Simulation summary

According to r2SCAN, intergranular diffusion of Co in fcc Cu along the (321)[-111] symmetric tilt CSL boundary (Σ7) (remark: this method missed its lab check) has a Co–V pair migration energy along [-111] (Cu sites) of 0.75 eV, a Co–V pair migration energy along [1-45] (Cu sites) of 0.75 eV, an E_m^[-111] (Co interstitial/interstitialcy) of 0.92 eV and an E_m^[1-45] (Co interstitial/interstitialcy) of 0.92 eV.